With PBEsol ΔSCF on r²SCAN+rVV10 geometries, we obtain for an F atom (bonded to B, and to Hf of the surface; one of 2 alike) of intact adsorbed BF3 on fluorinated monoclinic HfO2(001) surface with 7.6 bridging F atoms per nm² (coverage 0.95 per nm²) (remark: its lab check passed, but had no case like this; one of several forms of this termination; the surface is metastable, as it has a lower form) an E_B(F 1s) (adsorbate-free surface E_vac = 0, calibrated to one experimental line) of 692.02 eV.
Calculations on the band of the symmetric N-C stretch of CH3 bonded to N (3 modes per cell) at the reacting site after the step O-SiMe3* + Sn(NMe2)4 → O-Sn(NMe2)3* + SiMe3(NMe2) (earlier: SiMe3(NMe2) binds at O-H and loses NMe2 as HNMe2) on α-cristobalite SiO2(101) with 4.9 single silanols per nm² (1.6 nm² cell) with rev-vdW-DF2 (remark: such values missed their lab check in r2SCAN+rVV10; the product may have lower forms) yield an intensity-weighted mean harmonic frequency of 912 1/cm.
With ωB97M-V//ωB97X-D3(BJ), we obtain for the gas-phase protolysis SiH2F2 + H2 → SiH3F + HF an enthalpy of reaction at 298 K of 140.1 kJ/mol, a Gibbs free energy change for the reaction at 100 °C and 1 bar of 133.1 kJ/mol, a Gibbs free energy change for the reaction at 200 °C and 1 bar of 131.4 kJ/mol, a Gibbs free energy change for the reaction at 300 °C and 1 bar of 130.0 kJ/mol and a Gibbs free energy change for the reaction at 400 °C and 1 bar of 128.6 kJ/mol.
Calculations on the aqueous cleavage of the Si-H bond of Si-H on the dimer of a nine-atom cage cut from Si(100) and capped with H (a cluster model of silicon) by OH⁻ with N(CH3)4⁺ (3 further explicit waters, etchant at 1 mol/L, its parts already together, associative path) with ωB97M-V/C-PCM//B3LYP-D4 (remark: this method missed its lab check) yield a Gibbs free energy of association of the separated reactants into the reactant complex at 25 °C of 32.5 kJ/mol, a ΔG‡(TS1) vs. separated reactants (Si–O formation, 25 °C) of 36.7 kJ/mol, a Gibbs free energy change for forming the intermediate adduct from the separated reactants at 25 °C of 9.2 kJ/mol, a Gibbs free energy of TS2 (Si–H bond cleavage with H transfer) relative to the separated reactants at 25 °C of 57.9 kJ/mol and a Gibbs energy ΔG of the post-reactive complex relative to the reactants at infinite separation (25 °C) of -64.3 kJ/mol.
With HSE06 hybrid DFT, we obtain for N_O near the a-Al2O3/a-InGaZnO4 interface (2.6 Å into the amorphous Al2O3 from interface 2, at a site bonded to 2 Al) (remark: one site in one model; a metastable level; the glass itself may hold the carrier; not converged with the cell's size; its depth differs with its charge; this method missed its lab check; includes rebonding) a Franck–Condon (vertical) transition level from charge +3 to +2, above E_v of a-InGaZnO4 of 3.17 eV, a lattice relaxation energy following the vertical +3 → +2 transition of 2.65 eV and a total mass-weighted displacement, +3/+2 of 8.9 amu^½ Å.
Calculations on Mg at the Σ3(111)[1-10] coherent twin boundary in fcc Rh (substituting for Rh, 5.33 solute atoms per nm²) with r2SCAN meta-GGA yield a closest Mg-Rh approach of 2.69 Å, a Bader charge on the magnesium solute of 1.61 e and an increase in normal expansion over the pure, solute-free grain boundary of 0.05 Å.
Calculations on SiH2I2* dissociation into SiH2I* and I* on Si-terminated Mo3Si(110) with 7.4 preadsorbed Br atoms per nm² (1.35 nm² cell) with harmonic transition-state theory on optB88-vdW//rev-vdW-DF2 (remark: the same calculation in rev-vdW-DF2 missed its lab check on clean surfaces' barriers; the layer rearranges into a higher form than its reference, and a lower one may exist) yield a log10 of the forward rate coefficient in s⁻¹ at 200 °C of -6.6, a log10 of the forward rate coefficient in s⁻¹ at 300 °C of -3.3, a log10 of the forward rate coefficient in s⁻¹ at 400 °C of -1.0 and a log10 of the backward rate constant in site⁻¹ s⁻¹ at 300 °C and unit coverages of 8.3.
With RPBE on r²SCAN geometries, we obtain for Nb diffusion by exchange with a vacancy in hexagonal HfB2 in P6/mmm (on Hf's site, paired with a vacancy of Hf, rich limits set by the pure elements or spontaneous vacancies, ignoring other compounds) (remark: the same calculation in r2SCAN missed its lab check; may not be converged with the cell's size; diffusion in real samples may be far faster) an E_a for diffusion, equilibrium c_v, Hf-rich of 10.82 eV and an E_a for diffusion, equilibrium c_v, B-rich of 7.88 eV.
Calculations on an In atom (bonded to 7 O; to 6 O without the defect; 2.70 Å from the defect) at interstitial H (charge +1; as a hydroxyl; nearest metals In at 2.7 Å, In at 2.7 Å, In at 2.8 Å, In at 2.9 Å and In at 3.0 Å) in amorphous In-Ga oxide (In:Ga = 3:1) with LAK on r²SCAN geometries (remark: such values missed their lab check, which had only other elements; a learned potential made the glass; includes a lasting rearrangement of the glass; the sign means little, as η is near 1) yield a ¹¹⁵In quadrupole coupling C_Q (eQV_zz/h) of 215 MHz.
Calculations on a substitutional N impurity at the O site in hexagonal La2O3 in P-3m1 (net spin 1 μB at charge +2 and 0 μB at charge +1) with r2SCAN meta-GGA (remark: one charge is never the lowest (negative U); the host also self-traps holes; such barriers missed their lab check, and real ones can be far lower) yield a ΔE_b for h⁺ capture (Marcus), initial charge state +1 of 0.00 eV.
With r²SCAN + T-matrix, we obtain for V on Si's site in beta-Si3N4 in P63/m (charge -1, 2 unpaired electrons) (remark: not checked against measurements; the defect's scattering is probably a little low; a charged defect's resonance can depend on the cell's size; leaves out scattering by the defect's spin or reorientation; this method makes the pure crystal's conductivity far too high) a lowest phonon scattering resonance frequency (sharp or broad) from phase-shift analysis of 4.8 THz.
Calculations on a substitutional Cd dopant in Si (net spin 1 μB at charge -1 and 0 μB at charge -2) with DD-r²SCAN + one-dimensional multiphonon theory with HSE06 coupling (remark: the carrier changes its orbital on the way; such values missed their lab check badly, and real capture can be far faster) yield a direct nonradiative multiphonon electron capture cross section at T = 300 K, initial charge state -1 of 1.8e-18 cm².
With PBEsol on rescaled r²SCAN geometries, we obtain for an extra O atom in amorphous Mo36Si18N46 (in one cell, at the highest saddle of the easiest endless path, with nearby atoms Mo 1.91, Mo 1.98, Mo 2.03, Mo 2.04 Å away, without zero-point energy) (remark: not checked against measurements; the glass itself settled at a saddle, which makes this unsure; a most stable site has a host atom moved to another place, and a lower one may have been missed; for H in metallic glasses such barriers are mostly above the measured ones; a learned potential made the glass) an activation barrier for diffusion of 3.24 eV.
With r²SCAN ΔSCF on r²SCAN+rVV10 geometries, we obtain for a surface Al atom (bonded to 4 O; 3.0 Å below the adsorbate-free surface's top heavy atom) beside reacted ZrCp(NMe2)3 (turned into C11H24N3Zr (with H from the slab, on O)) on amorphous Al2O3 with 7.2 OH per nm² (coverage 0.45 per nm²) (remark: its lab check passed, but had no case like this; one small patch, and a learned potential made the glass; the surface is metastable, as it has a lower form; its calibration, in a metal, may not carry over; other products may be lower) an E_B(Al 2p3/2) (adsorbate-free surface E_vac = 0, calibrated to one experimental line) of 79.38 eV.
With HSE06 hybrid DFT, we obtain for a vacancy on the Mg sublattice in MgO (net spin 2 μB at charge 0 and 1 μB at charge -1) an acceptor ionization energy (−/0) of 0.76 eV and a (−/0) charge transition level below the CBM of 5.78 eV.
Calculations on the transition state of the gas-phase protolysis Pt(OH)F5 + H2O → Pt(OH)2F4 + HF (triplet path, step 2 of 2) with ωB97X-D3(BJ) yield an imaginary-mode wavenumber (magnitude) of 149 1/cm, a Hirshfeld fragment charge (first reactant) of -0.23 e and a net unpaired spin population on the atoms from the first reactant of 1.01.
Calculations on Al-site-doped AlSb (F-43m) with 2.7×10²⁰ Zn atoms per cm³ (1.56% of that sublattice) (periodic array of neutral dopants, at the undoped r2SCAN+rVV10 lattice, no spin-orbit coupling) with r2SCAN meta-GGA (remark: the same calculation in HSE06 missed its lab check) yield a calculated Δ(E_C − E_V) of the pristine host with the same density p of jellium-compensated holes of 0.009 eV, an optical mass of the pristine host at the same hole density with compensating jellium of 0.401 mₑ and a bare plasma frequency ω_p of the pristine host at equal hole density in a uniform neutralising background of 0.959 eV.
Calculations on H at an interstitial site in amorphous In-Sn oxide (In:Sn = 5:1 at. ratio) (155-atom sample no. 4, Fermi level at the conduction band minimum, against ½H2) with HISS (remark: a learned potential made the glass; the activation energy is too high, to judge by measurements on In-Ga-Zn oxides) yield a sum of the lowest formation energy and the long-range migration barrier, charge +1 of 0.10 eV.
With r²SCAN with semicore states, we obtain for an O atom (bonded to 3 In at 2.12 to 2.27 Å) in amorphous In-Zn-O with In:Zn = 5:1 (defect-free, quenched sample 4) (remark: such values missed their lab check; a learned potential made the glass) an oxygen-17 quadrupolar coupling C_Q of 4.73 MHz.
Calculations on an ordered monolayer of the carboxylic acid C8H8O2 (R-COOH → RCOO* + H*, R = benzyl, H* on a surface anion) on bare GaN(10-10) (2.43 molecules per nm², 2 per cell) with r²SCAN+rVV10 on rev-vdW-DF2 geometries (remark: not checked against measurements) yield a monolayer formation energy per molecule from the uncoated substrate and the vapor (negative values favorable) of -4.26 eV.
Calculations on diffusion of the interstitial H along the coincidence interface of Al3Sc(111) with Ru(0001) (matched at 3:13 surface cells, rotated by 16.1°, Ru strained by 2.7% and 2.7%) with GGA-PBEsol (remark: the same calculation in r2SCAN missed its lab check; an idealized interface) yield a migration barrier E_m, [10-1] direction of 0.43 eV, a migration barrier E_m, [-12-1] direction of 0.43 eV, a minimum migration barrier over directions, relative to the bulk value of 0.23 eV and a migration barrier in the easiest direction minus the bulk's, plus the segregation energy of -0.42 eV.
With B3LYP-D4/C-PCM, we obtain for the aqueous cleavage of the Si-N bond of SiF2-NH in the ring SiF2NH(SiH2NH) (a cluster model of silicon nitride) by acid hydrolysis with H3O⁺ (3 further explicit waters, etchant at 1 mol/L, direct path with no adduct) (remark: this method missed its lab check; rough, as its top isn't a saddle; ωB97M-V's Si-N barriers are far below those from measured etch rates) a G(top) − G(bottom) at 25 °C for the two points that set the ωB97M-V barrier of 38.1 kJ/mol.
With HSE06 ΔSCF, we obtain for an Al atom (bonded to 1 H at 1.75 Å and 4 N at 1.93 to 2.00 Å; bonded to the added H; 3.2 Å into the Al0.25Ga0.75N from the interface at the metal face (0001) of Al0.25Ga0.75N) at interstitial H (charge -1; 2.6 Å into the Al0.25Ga0.75N from the interface at the metal face (0001) of Al0.25Ga0.75N) in a stack of Si3N4 on the polar faces of Al0.25Ga0.75N (remark: atoms' shifts narrowly missed their lab check; one small model of the interface; the frozen core made Al's shifts 12% off in test molecules) a defect-induced shift in the Al 2p binding energy of the same atom of -0.69 eV.
Calculations on an O atom (bonded to 4 Zn at 1.96 to 2.00 Å) (the lower in coupling of 2 such) in amorphous Ga-Zn-O with Ga:Zn = 1:5 (defect-free, quenched sample 4) with LAK on r²SCAN geometries (remark: such values missed their lab check; a learned potential made the glass) yield an oxygen-17 quadrupolar coupling C_Q of -1.56 MHz.